Computed values

Within PBE, TaW3O8 [Pmmm] ((100) in-plane biaxial strain of -2.25%) is found to have a first-shell W bond distance (max.) of 2.049 Å and a strain perpendicular to the (100) plane of 2.074 %.

W2MoSi6 [C222] ((010) in-plane biaxial strain of -2%) was studied in PBEsol, where its first-shell W bond distance (max.) equals 2.662 Å and its strain perpendicular to the (010) plane equals 1.150 %.

Within PBEsol, W2C [Pbcn] (+0.8% uniaxial strain along [001]) is found to have a first-shell W bond distance (max.) of 2.114 Å and an average transverse strain of -0.229 %.

TaWMo [Fmm2] ((001) in-plane biaxial strain of +3%) was studied in PBE, where its first-shell W bond distance (max.) equals 2.884 Å and its strain perpendicular to the (001) plane equals -2.695 %.

Nb2TiWO8 [Cm] (at a pressure of 3 GPa) was studied in r2SCAN (remark: doubtful: the cells may differ in a second way, such as a distortion that only some of them made, so their differences needn't come from the stated change), where its first-shell W bond distance (max.) equals 2.244 Å and its dilatation ΔV/V equals -4.094 %.

Within PBEsol, Ti2W5 [Fmmm] (+2% uniaxial strain along [100]) is found to have a first-shell W bond distance (max.) of 2.748 Å and an average transverse strain of -0.579 %.

Within PBE, ordered W0.5Mo0.5N [Pmm2] (-0.5% [001] uniaxial strain) is found to have a first-shell W bond distance (max.) of 2.199 Å and an average transverse strain of 0.114 %.

Within PBE+D3(BJ), W2MoReS8 [Imm2] is found to have a first-shell W bond distance (max.) of 2.409 Å.